Q: What does DFT-PBEsol give for Pt2Zn2Ge (P-3m1, no. 164) (remark: without LO-TO splitting)?
A: The highest zone-center phonon frequency is 218 cm⁻¹.

Task: estimate the PET-OMAD-S (machine-learned potential) result for BaO (P63/mmc, no. 194).
Answer: elastic constant C44 25.61 GPa and Poisson's ratio (Hill average) 0.376
When BaO (rock salt, Fm-3m) is measured, the Poisson's ratio is 0.256 (single crystal, 298 K, Hill average from single-crystal constants, ultrasonic pulse).

Task: estimate the r2SCAN+rVV10 result for HfWN (P31m, no. 157).
Answer: density of states within about 0.2 eV of the Fermi level 0.277 states/eV per atom

Q: What does DFT-PBEsol give for YScP (I4/mmm, no. 139)?
A: The volume is 20.2 Å³ per atom.

Q: What does r2SCAN+rVV10 give for Ag2SCl6 (C2/m, no. 12)?
A: The mean electron effective mass is 0.81 electron masses.

Task: estimate the DFT-r2SCAN result for Cu2In (Cmcm) (at 8 GPa) (remark: without LO-TO splitting).
Answer: highest zone-center phonon frequency 237 cm⁻¹

Q: What does SCAN+rVV10 give for NbV3O10 (Pm, no. 6)?
A: The volume is 11.5 Å³ per atom.

Task: estimate the DFT-r2SCAN result for Au3AgZn4 (R-3m, no. 166) (at a pressure of 10 GPa).
Answer: lattice constant a 4.352 Å, lattice constant c 21.35 Å, density 13.66 g/cm³, mean distance to the nearest neighbour 2.644 Å, shortest distance from Zn to its first shell of neighbours 2.632 Å and longest distance from Zn to its first shell of neighbours 3.078 Å

Task: estimate the HSE06+D3(BJ) result for BiAsTe (C2/m, no. 12) (at a pressure of 1 GPa) (remark: without LO-TO splitting).
Answer: highest zone-center phonon frequency 234 cm⁻¹

Q: What does HSE03 give for WCu2Al (P4mm, no. 99)?
A: The computed band gap is 0.00 eV.

Q: What does DFT (LDA) give for In3GaN2SbP (Cm, no. 8)?
A: The formation energy is -0.03 eV per atom.

Task: estimate the rSCAN result for Ta2MoWC2 (P3m1).
Answer: formation energy -0.40 eV per atom

Task: estimate the r2SCAN+D3(BJ)-ATM result for Au2PdSn (R3m, no. 160).
Answer: formation energy -0.09 eV per atom

Q: What does DFT-r2SCAN give for Rb2TeO4 (I-42m, no. 121)?
A: The formation energy is -1.45 eV per atom.

Task: estimate the MACE-MPA-0 (machine-learned potential) result for Cd2Mg3ZnSe6 (P1, no. 1).
Answer: volume 27.5 Å³ per atom

Q: What does DFT-PBEsol give for NaSrCaInBr6 (R3, no. 146) (lattice fixed to that of NaCaCdInBr6) (remark: without LO-TO splitting)?
A: The highest zone-center phonon frequency is 211 cm⁻¹.

Q: What does PBEsol+D3 give for 3R-CuInO2 (uniaxially strained by +1.5% along [11-20])?
A: The energy relative to the unstrained cell is 1.313 meV/atom and the uniaxial stress, positive in tension is 1.833 GPa.

Task: estimate the SevenNet-0 (machine-learned potential) result for Re4CoNiSn6 (Immm, no. 71).
Answer: bulk modulus 113 GPa

Q: What does DFT-HSE06 give for TiNbCAs (P63mc, no. 186)?
A: The lowest optical phonon at the zone centre (negative if imaginary) is 121.4 cm⁻¹.

Task: estimate the DFT-HSE06 result for Mg2Zn3S4Te (R3m) (+1.5% biaxial strain in the (0001) plane).
Answer: volume 23.3 Å³ per atom

Q: What does DFT-r2SCAN give for Al7N4Sb3 (R3m)?
A: The density is 4.295 g/cm³, the mean distance to the nearest neighbour is 2.144 Å, the lattice constant a is 3.088 Å, the lattice constant c is 85.72 Å and the mean distance from the N site to its 4 nearest neighbours is 1.891 Å.

Q: What does rVV10 give for CoTeI (Pmmn) (at 3 GPa)?
A: The volume is 24.8 Å³ per atom.

Task: estimate the PET-MAD-S 1.6 (machine-learned potential) result for LiAlS2 (R-3m).
Answer: volume 16.0 Å³ per atom

Task: estimate the DFT-r2SCAN result for ScZrZn (P4/nmm, no. 129).
Answer: volume 20.6 Å³ per atom